Task: estimate the r2SCAN meta-GGA result for the (211) surface of Nb4NiGa [P4/mcc] (remark: on (211), next to Nb).
Answer: dissociation barrier of adsorbed H2 (r2SCAN) 0.07 eV, E_ads(dissociated H2, adjacent fragments, r2SCAN) -2.09 eV and transition-state energy E_TS for dissociative adsorption of H2 (r²SCAN) -0.37 eV